A neutral Si vacancy (next to 4 Si) in GeSi2 (space group P63/mmc) (36-atom cell) was studied in revPBE0 (remark: doubtful: the moment doesn't fit the electron count, so bands are partly filled on this k-mesh), where its net magnetic moment of the simulation cell (spin only) equals 1 μ_B and its largest atomic spin magnetic moment equals 0.115 μ_B.

A neutral Br vacancy in RbGeFBr2 (space group P21/m) (40-atom cell) was studied in HLE16, where its net magnetic moment of the simulation cell (spin only) equals 0.998 μ_B and its largest atomic spin magnetic moment equals 0.414 μ_B.

Hf incorporated on the Cr sublattice in Cu3Au-type CrPt3 (substituted fraction x = 1/8) was studied in HISS, where its mean density of states in a window of roughly ±0.4 eV centred on E_F equals 0.568 states/eV per atom, its spin polarization around the Fermi energy equals 50.27 %, its net magnetic moment of the simulation cell (spin only) equals 17.01 μ_B and its largest atomic spin magnetic moment equals 3.599 μ_B.

A neutral Ge vacancy (4-fold site) in Sr2Au4ZnGe3 (space group P-4m2) (30-atom cell, from the pure elements) was studied in DFT (PBEsol), where its defect formation enthalpy ΔH_f equals 1.44 eV.

The (001) surface of TiTa2W8 (space group C2/m, monoclinic) (13.7 Å thick) was studied in DFT (PBEsol), where its surface energy equals 3.84 J/m^2.

Be3ZnTe4 (space group P-43m, cubic) was studied in WC, where its formation energy per atom equals -0.36 eV atom⁻¹.

Within CHGNet 0.3.0 (machine-learned potential), Cu2Ru10Ir15Co9 (space group P31m, trigonal) (closely spaced impurity pair) is found to have an E_int of the pair (< 0 for attraction) of -0.135 eV.

Within r2SCAN meta-GGA, F incorporated on the O sublattice in LiLa2FeO6 (space group R-3, rhombohedral) (substituted fraction x = 1/24) (remark: not the ground state) is found to have a net magnetic moment of the simulation cell (spin only) of 11 μ_B and a largest atomic spin magnetic moment of 2.402 μ_B.